ordered Cs<sub>0.75</sub>Rb<sub>0.25</sub>I in Cmmm | DFT (LDA) | hole effective mass m<sub>h</sub>* harmonically averaged over directions: 1.123 m_0
ZnPt<sub>2</sub>Au in I-4m2, -2% biaxial strain in the (001) plane | DFT-r2SCAN (remark: without LO-TO splitting) | ω<sub>max</sub>(Γ): 175 1/cm
CuAl2-type iron digermanide, -2.4% uniaxial strain along [001] | DFT (LDA) | net magnetization: 0.36 Bohr magnetons per atom
ordered Sn<sub>0.5</sub>Si<sub>0.5</sub>O<sub>2</sub> in I-4 | PET-MAD-S 1.6 (machine-learned potential) | V/N: 18.1 A^3/atom
SnInMn<sub>2</sub> in P4/mmm | PET-OMat-S (machine-learned potential) (remark: not the ground state) | V/N: 18.0 A^3/atom
PtSrO<sub>3</sub> in Imma, -1% biaxial strain in the (100) plane | DFT-PBEsol | strain energy: 2.459 meV/atom | average in-plane normal stress (+ tensile, − compressive): -3.222 GPa
Ga<sub>2</sub>In<sub>3</sub>P<sub>3</sub>As<sub>2</sub> in Imm2 | r2SCAN+rVV10 | formation energy from the elements: -0.38 eV per atom
ordered YIn<sub>0.5</sub>Al<sub>0.5</sub> in Amm2 | DFT-HSE06 (remark: doubtful: it includes the strain energy of another functional's geometry) | formation energy from the elements: -0.55 eV per atom
WPt3 in I4/mmm, at 5 GPa | DFT-r2SCAN (remark: without LO-TO splitting) | ω<sub>max</sub>(Γ): 189 1/cm
dizirconium carbide in P-3m1, on the lattice of Ta2C | DFT-HSE06 | calculated E<sub>g</sub>: 0.00 eV
BaTeSe<sub>2</sub> in P4mm, -2% biaxial strain in the (001) plane | DFT-r2SCAN | strain energy: 11.77 meV/atom | average in-plane normal stress (+ tensile, − compressive): -3.069 GPa
Cd<sub>3</sub>MgSe<sub>2</sub>S<sub>2</sub> in Cmm2 | DFT-PBEsol (remark: doubtful) | direction-averaged optical dielectric constant: 6.210 | directionally averaged long-wavelength refractive index: 2.492
KZn2BSe3Cl2 in R32 | DFT-r2SCAN | average electron effective mass: 1.51 m_0
CaSr<sub>2</sub>BaO<sub>4</sub> in P4/mmm | DFT-r2SCAN | formation energy from the elements: -2.88 eV per atom
Al<sub>5</sub>PtTi in P4/mmm | DFT-r2SCAN | D(E) averaged from about 0.2 eV below to about 0.2 eV above E<sub>F</sub>: 0.449 states/eV per atom
CoFeTiSi in F-43m | DFT-PBEsol | crystallographic density D<sub>x</sub>: 7.005 g cm⁻³ | average nearest-neighbor distance ⟨d<sub>NN</sub>⟩: 2.449 angstrom | length of lattice vector a: 5.655 angstrom | mean distance d<sub>avg</sub> of the 8 nearest atoms from the Ti site: 2.449 angstrom
CaBa<sub>3</sub>SbTe<sub>2</sub>Cl in Immm | DFT-r2SCAN (remark: doubtful: the cell and its end members may not have kept one structure) | formation energy referenced to the I4/mmm phases of Ba<sub>4</sub>SbTe<sub>2</sub>Cl and Ca<sub>4</sub>SbTe<sub>2</sub>Cl: 41.76 meV/atom
Ga<sub>4</sub>VTa<sub>3</sub> in Cm | DFT-r2SCAN | crystallographic density D<sub>x</sub>: 11.50 g cm⁻³ | average nearest-neighbor distance ⟨d<sub>NN</sub>⟩: 2.549 angstrom | length of lattice vector a: 6.529 angstrom | b-axis length: 7.845 angstrom | lattice constant c: 5.227 angstrom | β (conventional cell): 109.8 degrees
CdKRbO<sub>2</sub> in I4mm | AK13 | direction-averaged optical dielectric constant: 2.750 | directionally averaged long-wavelength refractive index: 1.658 | Δn (n<sub>e</sub> − n<sub>o</sub>): 0.157
Sc3InY2N6 in P3m1 | DFT-PBEsol | V/N: 12.4 A^3/atom
PtAl<sub>2</sub>BaSi in I4mm | DFT-HSE06 | calculated E<sub>g</sub>: 0.00 eV
ZrTaSi in Fmmm | DFT-r2SCAN | V/N: 17.4 A^3/atom
Hg3STe2 in Cc | DFT-HSE06 | V/N: 32.0 A^3/atom
Hf<sub>2</sub>BSe in R3m | DFT-PBEsol | lowest optical phonon frequency at Γ (imaginary shown as negative): 134.4 1/cm | phonon-limited basal-plane resistivity at room temperature: 24.96 μΩ cm | ρ<sub>ph</sub>(300 K) along c: 74.24 μΩ cm | total EPC strength λ: 0.371 | 300 K electron mean free path: 5.358 nm
NiAs-type SnCu in P63/mmc, +2% biaxial strain in the (0001) plane, other dimensions held | DFT (LDA) | D(E) averaged from about 0.2 eV below to about 0.2 eV above E<sub>F</sub>: 0.339 states/eV per atom | average band velocity magnitude at E<sub>F</sub>: 11.62 10⁵ m/s
PtN<sub>2</sub>O<sub>2</sub> in R-3m, at 3 GPa | r2SCAN+rVV10 | length of lattice vector a: 3.118 angstrom | lattice constant c: 22.02 angstrom | crystallographic density D<sub>x</sub>: 6.853 g cm⁻³ | average nearest-neighbor distance ⟨d<sub>NN</sub>⟩: 1.651 angstrom
LaAuAs in P63/mmc | DFT-HSE06 | V/N: 23.8 A^3/atom
SnHf<sub>2</sub>S<sub>2</sub>Se<sub>4</sub> in P3m1, +2% uniaxial strain along [11-20] | rVV10 | lowest optical phonon frequency at Γ (imaginary shown as negative): 17.28 1/cm
B11 AgTi, +3.6% shear strain between [100] and [001] | revTPSS | D(E) averaged from about 0.2 eV below to about 0.2 eV above E<sub>F</sub>: 0.449 states/eV per atom | average band velocity magnitude at E<sub>F</sub>: 3.930 10⁵ m/s | strain energy: 5.088 meV/atom | τ<sub>shear</sub>: 2.685 GPa
F in R-3m, at 1.5 GPa | r2SCAN+D3(BJ) (remark: doubtful) | length of lattice vector a: 2.918 angstrom | lattice constant c: 10.25 angstrom | crystallographic density D<sub>x</sub>: 2.504 g cm⁻³ | average nearest-neighbor distance ⟨d<sub>NN</sub>⟩: 1.399 angstrom | distance from fluorine to the closest atom in its first coordination shell: 1.399 angstrom | largest F–ligand distance in the first coordination shell: 1.399 angstrom [experimental value: F2 (solid) at ambient pressure: density = 1.9 g/cm³]
Cd<sub>4</sub>SSe<sub>2</sub>Te in C2/m | r2SCAN+SOC | D(E) averaged from about 0.2 eV below to about 0.2 eV above E<sub>F</sub>: 0.102 states/eV per atom
Mg<sub>2</sub>NaRbAs<sub>2</sub> in P4mm | MN15 | calculated lowest direct band-gap energy E<sub>dir</sub>: 2.608 eV